DFT results

the magnesium sulfide MgS in No. 216 was studied in hybrid DFT (HSE06) (remark: doubtful: it includes the strain energy of another functional's geometry), where its total energy with respect to the P3m1 structure equals 2.53 meV/atom.

Within optPBE-vdW, Sr6AsP2At3 in No. 15 (remark: doubtful: it includes the strain energy of another functional's geometry) is found to have a formation energy per atom of -1.53 eV per atom.